{"compound": "bare, unpassivated (100) TiN", "system": "surface Ti atom (bonded to 5 N, and to O of the adsorbate; 0.1 Å above the adsorbate-free surface's top heavy atom; one of 2 alike) beside the adsorbed product of the step MoO2Cl* → MoO2* + Cl* (earlier: MoO2Cl2 dissociates at its bond to Cl), surface coverage 0.86 nm⁻²", "method": "r2SCAN+rVV10", "remark": "the product may have lower forms", "length of the shortest titanium–nitrogen bond [Å]": 2.01, "length of the longest titanium–nitrogen bond [Å]": 2.26, "Ti–O bond length to the adsorbate [Å]": 1.99}